Simulation summary

an adlayer of CH3C on Si-terminated PtSi(011) (axes b < a < c) (1.58 nm² cell) was studied in rev-vdW-DF2 (remark: the surface itself rearranges; at best metastable in rev-vdW-DF2), where its surface work function at 5.1 adsorbates/nm² equals 3.69 eV, its average QTAIM (Bader) charge per adsorbate at 5.1 nm⁻² equals -1.19 e, its surface work function at 8.2 adsorbates/nm² equals 3.85 eV and its average QTAIM (Bader) charge per adsorbate at 8.2 nm⁻² equals -1.38 e.

Within r²SCAN+rVV10//rev-vdW-DF2, CH3C(CH3)N/Mo(111) (remark: the same calculation in rev-vdW-DF2 missed its lab check) is found to have a ΔE_form with CH4, NH3 and H2 gases as the energy reference of 1.44 eV.

Within r²SCAN+rVV10, the reaction B-N + H2 → B-H + H-N of one molecule with one B-N bond in amorphous SiBCN containing 8 atomic percent hydrogen (modeled as Si28B24N54C8H10) (reaction at one typical bond 1.49 Å long, with 2 N and 1 C around the attacked boron and 1 B and 2 Si around the outgoing nitrogen, whose remaining bonds lie 104° and 129° from the reacting bond) (remark: not checked against measurements; the glass is a bond-switching model; this glass's gap and easiest reactions may be those of defects) is found to have an energy of the pre-reaction complex relative to the gas-phase molecule and the bare glass of -0.16 eV.

Within r²SCAN+rVV10, wz-Al0.75Sc0.25N with a cation-site Y concentration of 16.7% ((0001) film, +3% biaxial strain, one Al28Sc12Y8N48 SQS, single-domain) (remark: not checked against measurements) is found to have a piezoelectric tensor element e33 of 3.41 C/m², a piezoelectric tensor element e31 of -0.68 C/m², a piezoelectric tensor element e15 of -0.11 C/m² and an effective e31 of a clamped film of -3.39 C/m².